platinum silicide (PtSi) in Pnma, Si vacancy / r2SCAN + dilute-defect thermodynamics (remark: not checked against measurements; the crystal distorts easily, so it may depend on the cell) / effective formation energy at low temperature (stoichiometric crystal) 0.28 eV